Ti6In2N [P-3m1], (10-10) surface, 15.3 Å film by DFT-r2SCAN => computed E_g 0.00 eV
BaNi3P2 [C2/m, no. 12], (100) slab, 6.6 Å thick layer by SevenNet-0 (machine-learned potential) => surface formation energy 0.75 J/m^2
NiSn2 [Pnma, no. 62], (010) slab, 4.0 Å thick layer by DFT-PBEsol => workfunction 4.52 eV
ordered In0.375Ga0.625As [P1, no. 1], V_As^0 defect (site 7 of 8), 32-atom supercell, referenced to the pure elements by DFT-r2SCAN => formation energy E_f 3.62 eV
KAgC2 [P42/mmc, no. 131] by DFT-HSE06 => average electron effective mass 0.42 m_e
SrPd2Ga3 [P6/mmm, no. 191] by DFT-PBEsol => B_0 95 GPa
Sn2Ge3SiN8 [Imm2, no. 44], V_N^0 defect (next to 2 Ge and 2 Sn), 28 atoms/cell by DFT-r2SCAN => computed maximum bandgap in the neighbourhood of the Fermi energy 0.482 eV, computed occupied-unoccupied gap 0.000 eV
Mg3Ga [P-6m2, no. 187], (11-20) slab, 4.8 Å thick layer by DFT-HSE06 (remark: doubtful: it includes the strain energy of another functional's geometry) => surface formation energy 0.71 J/m^2
Pd7AlGe2 [I4/mmm, no. 139] by DFT (LDA) (remark: doubtful: it includes the strain energy of another functional's geometry) => formation energy from the elements -0.52 eV atom⁻¹
ZnGa4GeN6 [Cm, no. 8], V_Ga^0 defect (site 2 of 2), 36 atoms/cell by DFT-r2SCAN => computed maximum bandgap in the neighbourhood of the Fermi energy 0.277 eV, computed occupied-unoccupied gap 0.277 eV
Ir4Al3Sn3 [P2/m, no. 10] by PBEsol+SOC => N(E) within ~0.4 eV of E_F 0.324 states/eV per atom
hexagonal KLiSO4 by DFT-r2SCAN => a-axis length 5.109 Å, cell length c 8.711 Å [experiment: a = 5.14, c = 8.62 Å (H1_4)]
ZrMo3S8 [P-6m2], In substituting for Mo (site 2 of 2), 1 in 9 by DFT-r2SCAN => N(E) within ~0.4 eV of E_F 0.240 states/eV per atom
pyrochlore Lu2Ti2O7, Ga_Ti defect, 1 in every 8 substituted by DFT-HSE06 (remark: doubtful: the cell isn't fully relaxed) => computed maximum bandgap in the neighbourhood of the Fermi energy 4.088 eV, computed occupied-unoccupied gap 0.000 eV, total spin magnetic moment of the cell 1 Bohr magnetons, largest atomic spin magnetic moment 0.104 Bohr magnetons
Ba2LaAu [P4mm, no. 99] by DFT-PBEsol => B_0 19 GPa
Y2RhGa3, thin (10-10)-oriented layer, thickness ≈ 14 Å, indices referred to the ordered cell, Pb substituted for the outermost Ga by HSEsol => N(E) within ~0.2 eV of E_F 0.310 states/eV per atom